{"formula": "GeSi7C8", "sg": "Pmm2", "case": "carriers: holes", "xc": "PBEsol, with HSE06's band energies", "remark": "not converged", "full-matrix-element hole mobility along the axis where it is largest [cm² V⁻¹ s⁻¹]": 320, "p-type weighted mobility μp(md*/m0)^(3/2) [cm² V⁻¹ s⁻¹]": 470, "hole momentum relaxation time [fs]": 80, "thermopower magnitude at a hole density of 10¹⁸ cm⁻³ from the same model [uV/K]": 560}
{"formula": "chalcopyrite In₀.₅Ga₀.₅P", "case": "carriers: holes", "xc": "PBEsol, with HSE06's band energies", "full-matrix-element hole mobility along the axis where it is largest [cm² V⁻¹ s⁻¹]": 240, "μh ⊥ c (tetragonal, trigonal or hexagonal) [cm² V⁻¹ s⁻¹]": 220, "hole mobility μh along the tetragonal, trigonal or hexagonal c axis [cm² V⁻¹ s⁻¹]": 240, "p-type weighted mobility μp(md*/m0)^(3/2) [cm² V⁻¹ s⁻¹]": 160, "hole momentum relaxation time [fs]": 70, "thermopower magnitude at a hole density of 10¹⁸ cm⁻³ from the same model [uV/K]": 430}
{"formula": "HfOS", "sg": "P213", "case": "carriers: holes", "xc": "PBEsol, with HSE06's band energies", "full-matrix-element hole mobility along the axis where it is largest [cm² V⁻¹ s⁻¹]": 42, "p-type weighted mobility μp(md*/m0)^(3/2) [cm² V⁻¹ s⁻¹]": 75, "hole momentum relaxation time [fs]": 26, "thermopower magnitude at a hole density of 10¹⁸ cm⁻³ from the same model [uV/K]": 490, "acoustic-phonon contribution to the hole resistivity, to the nearest 5% [%]": 10, "HSE06 valence-band density-of-states mass [m_0]": 1.48}
{"formula": "ordered In₀.₂₅Ga₀.₇₅Se", "sg": "P3m1", "case": "carriers: holes", "xc": "PBEsol, with HSE06's band energies", "full-matrix-element hole mobility along the axis where it is largest [cm² V⁻¹ s⁻¹]": 230, "μh ⊥ c (tetragonal, trigonal or hexagonal) [cm² V⁻¹ s⁻¹]": 34, "hole mobility μh along the tetragonal, trigonal or hexagonal c axis [cm² V⁻¹ s⁻¹]": 230, "p-type weighted mobility μp(md*/m0)^(3/2) [cm² V⁻¹ s⁻¹]": 61, "hole momentum relaxation time [fs]": 24, "thermopower magnitude at a hole density of 10¹⁸ cm⁻³ from the same model [uV/K]": 410}
{"formula": "half-Heusler NiZrGe", "sg": "F-43m", "case": "carriers: holes", "xc": "PBEsol, with HSE06's band energies", "full-matrix-element hole mobility along the axis where it is largest [cm² V⁻¹ s⁻¹]": 99, "p-type weighted mobility μp(md*/m0)^(3/2) [cm² V⁻¹ s⁻¹]": 290, "hole momentum relaxation time [fs]": 48, "thermopower magnitude at a hole density of 10¹⁸ cm⁻³ from the same model [uV/K]": 550, "acoustic-phonon contribution to the hole resistivity, to the nearest 5% [%]": 30, "HSE06 valence-band density-of-states mass [m_0]": 2.07}
{"formula": "SrZnOTe", "sg": "P63mc", "case": "carriers: holes", "xc": "PBEsol, with HSE06's band energies", "full-matrix-element hole mobility along the axis where it is largest [cm² V⁻¹ s⁻¹]": 83, "μh ⊥ c (tetragonal, trigonal or hexagonal) [cm² V⁻¹ s⁻¹]": 83, "hole mobility μh along the tetragonal, trigonal or hexagonal c axis [cm² V⁻¹ s⁻¹]": 6, "p-type weighted mobility μp(md*/m0)^(3/2) [cm² V⁻¹ s⁻¹]": 26, "hole momentum relaxation time [fs]": 11, "thermopower magnitude at a hole density of 10¹⁸ cm⁻³ from the same model [uV/K]": 400}
{"formula": "WSeS", "sg": "P6₃mc", "case": "carriers: holes", "xc": "PBEsol, with HSE06's band energies", "full-matrix-element hole mobility along the axis where it is largest [cm² V⁻¹ s⁻¹]": 820, "hole mobility μh in the ab plane [cm² V⁻¹ s⁻¹]": 820, "hole mobility μh along the tetragonal, trigonal or hexagonal c axis [cm² V⁻¹ s⁻¹]": 340, "p-type weighted mobility μp(md*/m0)^(3/2) [cm² V⁻¹ s⁻¹]": 310, "hole momentum relaxation time [fs]": 230, "thermopower magnitude at a hole density of 10¹⁸ cm⁻³ from the same model [uV/K]": 390}
{"formula": "2H-SnS2", "sg": "P-3m1", "case": "carriers: holes", "xc": "PBEsol, with HSE06's band energies", "full-matrix-element hole mobility along the axis where it is largest [cm² V⁻¹ s⁻¹]": 23, "μh ⊥ c (tetragonal, trigonal or hexagonal) [cm² V⁻¹ s⁻¹]": 5, "hole mobility μh along the tetragonal, trigonal or hexagonal c axis [cm² V⁻¹ s⁻¹]": 23, "p-type weighted mobility μp(md*/m0)^(3/2) [cm² V⁻¹ s⁻¹]": 110, "hole momentum relaxation time [fs]": 7, "thermopower magnitude at a hole density of 10¹⁸ cm⁻³ from the same model [uV/K]": 620}
{"formula": "TiOS", "sg": "P2₁3", "case": "carriers: holes", "xc": "PBEsol, with HSE06's band energies", "full-matrix-element hole mobility along the axis where it is largest [cm² V⁻¹ s⁻¹]": 70, "p-type weighted mobility μp(md*/m0)^(3/2) [cm² V⁻¹ s⁻¹]": 120, "hole momentum relaxation time [fs]": 43, "thermopower magnitude at a hole density of 10¹⁸ cm⁻³ from the same model [uV/K]": 490, "acoustic-phonon contribution to the hole resistivity, to the nearest 5% [%]": 10, "HSE06 valence-band density-of-states mass [m_0]": 1.46}
{"formula": "WS₂", "sg": "P6₃/mmc", "case": "carriers: holes", "xc": "PBEsol, with HSE06's band energies", "full-matrix-element hole mobility along the axis where it is largest [cm² V⁻¹ s⁻¹]": 1500, "hole mobility μh in the ab plane [cm² V⁻¹ s⁻¹]": 1500, "hole mobility μh along the tetragonal, trigonal or hexagonal c axis [cm² V⁻¹ s⁻¹]": 640, "p-type weighted mobility μp(md*/m0)^(3/2) [cm² V⁻¹ s⁻¹]": 480, "hole momentum relaxation time [fs]": 370, "thermopower magnitude at a hole density of 10¹⁸ cm⁻³ from the same model [uV/K]": 360}
{"formula": "NbAuCu₂Te₄", "sg": "P-42m", "case": "carriers: holes", "xc": "PBEsol, with HSE06's band energies", "full-matrix-element hole mobility along the axis where it is largest [cm² V⁻¹ s⁻¹]": 860, "μh ⊥ c (tetragonal, trigonal or hexagonal) [cm² V⁻¹ s⁻¹]": 690, "hole mobility μh along the tetragonal, trigonal or hexagonal c axis [cm² V⁻¹ s⁻¹]": 860, "p-type weighted mobility μp(md*/m0)^(3/2) [cm² V⁻¹ s⁻¹]": 160, "hole momentum relaxation time [fs]": 170, "thermopower magnitude at a hole density of 10¹⁸ cm⁻³ from the same model [uV/K]": 350}
{"formula": "SiC", "sg": "Pnnm", "case": "carriers: holes", "xc": "PBEsol, with HSE06's band energies", "full-matrix-element hole mobility along the axis where it is largest [cm² V⁻¹ s⁻¹]": 200, "p-type weighted mobility μp(md*/m0)^(3/2) [cm² V⁻¹ s⁻¹]": 380, "hole momentum relaxation time [fs]": 93, "thermopower magnitude at a hole density of 10¹⁸ cm⁻³ from the same model [uV/K]": 530, "acoustic-phonon contribution to the hole resistivity, to the nearest 5% [%]": 30, "HSE06 valence-band density-of-states mass [m_0]": 1.93}